{"formula": "Ta2Ge", "sg": "No. 140", "case": "neutral N_i center, 24-atom cell, Ta-rich", "xc": "r2SCAN meta-GGA", "formation energy [eV]": -0.48}
{"formula": "Cd4SSe2Te", "sg": "No. 160", "case": "neutral S_Se center (site 1 of 2), 32-atom cell, from the pure elements", "xc": "SevenNet-0 (machine-learned potential)", "formation energy [eV]": 0.03}
{"formula": "Ba3SrMg4", "sg": "No. 123", "case": "neutral H_i center, 32-atom cell, from the pure elements", "xc": "HSE06 hybrid DFT", "remark": "doubtful: it includes the strain energy of another functional's geometry", "formation energy [eV]": -0.45}
{"formula": "Zn3Al2S5Se", "sg": "No. 146", "case": "neutral Se_S center (site 1 of 3), 33-atom cell, from the pure elements", "xc": "DFT (PBEsol)", "formation energy [eV]": 0.46}
{"formula": "Mo3Pt2Cu3", "sg": "No. 115", "case": "neutral Mo_Cu center (next to 4 Cu, 4 Mo and 4 Pt), 32-atom cell, from the pure elements", "xc": "r2SCAN-L", "remark": "doubtful: it includes the strain energy of another functional's geometry", "formation energy [eV]": -0.10}
{"formula": "half-Heusler ZrIrAs", "sg": "No. 216", "case": "neutral V_As center, 48-atom cell, from the pure elements", "xc": "HSE06 hybrid DFT", "remark": "doubtful: it includes the strain energy of another functional's geometry", "formation energy [eV]": 5.56}
{"formula": "SnGeSiO6", "sg": "No. 149", "case": "neutral V_O center, 27-atom cell, from the pure elements", "xc": "r2SCAN meta-GGA", "formation energy [eV]": 5.08}
{"formula": "Ca2IrSn8", "sg": "P4/mmm", "case": "neutral Ca-on-Sn antisite (site 3 of 3), 33-atom cell, from the pure elements", "xc": "HSE06 hybrid DFT", "remark": "doubtful: it includes the strain energy of another functional's geometry", "formation energy [eV]": -0.79}